DFT results

At the DFT-r2SCAN level, Ba2 La1 Pd4 Y1 in Pm, No. 6 shows a volume of 27.2 Å³/atom.
At the r2SCAN+rVV10 level, Mg30 Sn1 Te32 in P-43m, No. 215 shows a volume of 33.7 Å³/atom.
At the r2SCAN+D4 level, Bi2 Cu3 Pt2 Sb4 in P-3m1, No. 164 shows a volume of 21.6 Å³/atom.
According to r2SCAN+U+rVV10, O25 P6 Pb1 Si2 Ti2 in R-3, No. 148 has a volume of 14.2 Å³/atom.